Simulation summary

| formula | method | remark | activation barrier from the adsorbed reactant [eV] |
|---|---|---|---|
| bond scission of adsorbed CH3C(CH2)O that gives CH3C(CH)O* and H* on molybdenum (110) | optB88-vdW//rev-vdW-DF2 | the same calculation in rev-vdW-DF2 missed its lab check | 0.47 |